First-principles data

triclinic C<sub>10</sub>H<sub>14</sub>O<sub>4</sub>Pt [P-1] (under an applied pressure of 3 GPa) was studied in r2SCAN+rVV10, where its theoretical smallest direct gap equals 2.375 eV.